Simulation summary

compound, symmetry, theory, result
TiTa6Nb2, #164, r2SCAN meta-GGA, density 13.61 g/cm³; energy above competing phases 24 meV/atom; cohesive energy 7.19 eV/atom; states at Fermi level 1.26 per eV per atom
URuSi, #62, r2SCAN meta-GGA, density 11.83 g/cm³; energy above competing phases 28 meV/atom; states at Fermi level 0.39 per eV per atom